1. Hf₂Li₁₀MoN₈ (P2₁): r2SCAN DOS effective mass of electrons m_de 3.65 m₀, smallest principal value of the conduction-band effective mass tensor 1.70 m₀, maximum directional electron effective mass 15.23 m₀, splitting between the lowest and next conduction bands at the conduction band minimum 0.17 eV, m*_DOS,h 2.06 m₀, hole effective mass in the lightest direction 0.47 m₀
2. CaCdO₆Si₂ (C2/c): r2SCAN DOS effective mass of electrons m_de 0.44 m₀, smallest principal value of the conduction-band effective mass tensor 0.43 m₀, maximum directional electron effective mass 0.47 m₀, splitting between the lowest and next conduction bands at the conduction band minimum 2.84 eV, m*_DOS,h 4.26 m₀, hole effective mass in the lightest direction 1.90 m₀
3. LiOTl (R3̄m): r2SCAN DOS effective mass of electrons m_de 1.11 m₀, smallest principal value of the conduction-band effective mass tensor 0.32 m₀, maximum directional electron effective mass 0.60 m₀, splitting between the lowest and next conduction bands at the conduction band minimum 0.79 eV, m*_DOS,h 7.31 m₀, hole effective mass in the lightest direction 0.81 m₀
4. BaBi₂O₄ (C2/m): r2SCAN DOS effective mass of electrons m_de 2.01 m₀, smallest principal value of the conduction-band effective mass tensor 0.95 m₀, maximum directional electron effective mass 16.14 m₀, splitting between the lowest and next conduction bands at the conduction band minimum 0.48 eV, m*_DOS,h 3.85 m₀, hole effective mass in the lightest direction 1.01 m₀
5. AgBr₆InMg (P312): r2SCAN DOS effective mass of electrons m_de 0.46 m₀, smallest principal value of the conduction-band effective mass tensor 0.46 m₀, maximum directional electron effective mass 0.51 m₀, splitting between the lowest and next conduction bands at the conduction band minimum 2.19 eV, r²SCAN hole DOS mass m_dh 8.61 m₀, hole effective mass in the lightest direction 1.47 m₀
6. BrCsI₂ (Pnma): r²SCAN+rVV10 DOS effective mass of electrons m_de 3.26 m₀, smallest principal value of the conduction-band effective mass tensor 1.32 m₀, maximum directional electron effective mass 5.71 m₀, splitting between the lowest and next conduction bands at the conduction band minimum 0.00 eV, m*_DOS,h 9.70 m₀, hole effective mass in the lightest direction 2.23 m₀
7. K₂O₇Tl₂V₂ (P3̄m1): r2SCAN DOS effective mass of electrons m_de 4.86 m₀, smallest principal value of the conduction-band effective mass tensor 1.09 m₀, splitting between the lowest and next conduction bands at the conduction band minimum 0.00 eV, m*_DOS,h 0.60 m₀, hole effective mass in the lightest direction 0.46 m₀, m_h* along the heaviest direction 1.18 m₀
8. AgCdTeI (R3m): r²SCAN+rVV10 DOS effective mass of electrons m_de 0.13 m₀, smallest principal value of the conduction-band effective mass tensor 0.13 m₀, maximum directional electron effective mass 0.17 m₀, splitting between the lowest and next conduction bands at the conduction band minimum 1.31 eV, m*_DOS,h 1.40 m₀, hole effective mass in the lightest direction 0.55 m₀
9. NaZn2GaTe4 (I-42m): r²SCAN+rVV10 DOS effective mass of electrons m_de 0.15 m₀, smallest principal value of the conduction-band effective mass tensor 0.15 m₀, maximum directional electron effective mass 0.16 m₀, splitting between the lowest and next conduction bands at the conduction band minimum 1.17 eV, m*_DOS,h 0.91 m₀, hole effective mass in the lightest direction 0.62 m₀
10. InKTe₄Y₂ (R3̄m): r²SCAN+rVV10 DOS effective mass of electrons m_de 2.05 m₀, smallest principal value of the conduction-band effective mass tensor 0.43 m₀, maximum directional electron effective mass 4.83 m₀, splitting between the lowest and next conduction bands at the conduction band minimum 0.21 eV, m*_DOS,h 0.51 m₀, hole effective mass in the lightest direction 0.24 m₀
11. KTe₂Y (R3̄m): r²SCAN+rVV10 DOS effective mass of electrons m_de 1.40 m₀, smallest principal value of the conduction-band effective mass tensor 0.43 m₀, maximum directional electron effective mass 0.75 m₀, splitting between the lowest and next conduction bands at the conduction band minimum 2.11 eV, m*_DOS,h 1.04 m₀, hole effective mass in the lightest direction 0.38 m₀
12. BrGe₂ (P3̄m1): r²SCAN+D4 DOS effective mass of electrons m_de 0.43 m₀, closest approach in energy of the next band to the lowest conduction band in the vicinity of the CBM 0.04 eV, smallest principal value of the conduction-band effective mass tensor 0.08 m₀, maximum directional electron effective mass 30.6 m₀, splitting between the lowest and next conduction bands at the conduction band minimum 0.04 eV, m*_DOS,h 1.09 m₀